Calculated properties

Crystal; Symmetry; Case; expt.; Functional; Remark; Surface energy [J/m2]
ordered CdSe0.5Te0.5; P3m1; (11-20)-oriented surface, film thickness 6.7 Å; -; LDA; doubtful: it includes the strain energy of another functional's geometry; 0.34
VTi5N6; C2/m; (100)-oriented surface, film thickness 12.6 Å; -; r2SCAN; -; 1.29
VTaO4; I-4m2; (100) surface, 7.7 Å film; -; r2SCAN+rVV10; doubtful: it includes the strain energy of another functional's geometry; 1.18
LiAg2Ge; Fm-3m; (110) surface, 11.4 Å film; -; MACE-MPA-0 (machine-learned potential); -; 0.70
HfOs; Pm-3m; (110) surface, 11.4 Å film; -; PBE; doubtful: it includes the strain energy of another functional's geometry; 2.57
hcp Mg; P63/mmc; (10-10) surface, 5.5 Å film; Mg (P63/mmc): mean surface energy = 0.79 J/m²; LDA (VWN); doubtful: it includes the strain energy of another functional's geometry; 0.69
V3Ta2Si; P6_3/mmc; (10-10)-oriented surface, film thickness 8.4 Å; -; PET-OMat-S (machine-learned potential); -; 2.60
NbW3C4; Imm2; (100) surface, 4.4 Å film; -; PBE; -; 3.39
delafossite ScCuO2; R-3m; (10-10)-oriented surface, film thickness 4.6 Å; -; PBE; doubtful: it includes the strain energy of another functional's geometry; 2.06
LiSbTe2; P-42_1m; (100)-oriented surface, film thickness 3.7 Å; -; PBEsol; -; 0.39
GeS2-II; -; (110)-oriented surface, film thickness 7.9 Å; -; rev-vdW-DF2; doubtful: it includes the strain energy of another functional's geometry; 0.70
ordered KCl0.5I0.5; R-3m; (11-20)-oriented surface, film thickness 11.4 Å; -; SCAN; doubtful: it includes the strain energy of another functional's geometry; 0.22
WBaO4; I4_1/amd; (110)-oriented surface, film thickness 8.5 Å; -; PBEsol; -; 0.40
Al2YInN4; P3m1; (11-20)-oriented surface, film thickness 6.8 Å; -; MACE-MPA-0 (machine-learned potential); -; 0.90
L10 PdPt; P4/mmm; (110) surface, 17.5 Å film; -; LDA (VWN); doubtful: it includes the strain energy of another functional's geometry; 2.33
Ga3Al2As4Sb; Imm2; (010) surface, 4.1 Å film; -; PBE; -; 0.46
PbTlI3; Cmcm; (110)-oriented surface, film thickness 4.4 Å; -; MACE-MPA-0 (machine-learned potential); -; 0.16
V3B4; Immm; (100)-oriented surface, film thickness 4.4 Å; -; r2SCAN; doubtful: it includes the strain energy of another functional's geometry; 3.89
Pb3SeTe2; Immm; (001)-oriented surface, film thickness 6.7 Å; -; PBEsol; -; 0.50
InGaAl3As5; Imm2; (100) surface, 6.1 Å film; -; PBEsol+D3(BJ); doubtful: it includes the strain energy of another functional's geometry; 1.05
Nb2TaC3; P-3m1; (10-10)-oriented surface, film thickness 8.2 Å; -; PET-MAD-S 1.6 (machine-learned potential); -; 3.50
CoFe; P-6m2; (11-20) surface, 6.2 Å film; -; r2SCAN; doubtful: it includes the strain energy of another functional's geometry; 1.95
Sr2MnO4; I4/mmm; (001) surface, 6.3 Å film; -; PBE; not the ground state; 0.54
Ga3PBi2; Imm2; (100) surface, 6.4 Å film; -; LDA; doubtful: it includes the strain energy of another functional's geometry; 0.59
SnCuNi2; Ama2; (100)-oriented surface, film thickness 8.5 Å; -; PBEsol; -; 1.42
low cristobalite (SiO2); -; (100)-oriented surface, film thickness 7.6 Å; SiO2 (phase not stated): mean surface energy = 0.287 J/m²; non-SCC DFTB (tight binding); -; 0.56
ordered Hf0.5Zr0.5O2; Pmmn; (010)-oriented surface, film thickness 7.1 Å; -; PBEsol; -; 1.14
CdMnTe2; P3m1; (11-20) surface, 9.0 Å film; -; PBE; "not the ground state; doubtful: it includes the strain energy of another functional's geometry"; 0.25
AlGaNAs; P3m1; (11-20)-oriented surface, film thickness 5.3 Å; -; PET-OMat-S (machine-learned potential); -; 0.35
rutile-type MnF2; -; (001)-oriented surface, film thickness 9.9 Å; -; WC; "not the ground state; doubtful: it includes the strain energy of another functional's geometry"; 0.52
PdPtGeSi; P2_1/m; (010)-oriented surface, film thickness 5.4 Å; -; PBE; -; 1.19
CoNiSi2; Pmc21; (010) surface, 11.7 Å film; -; PBE; -; 2.91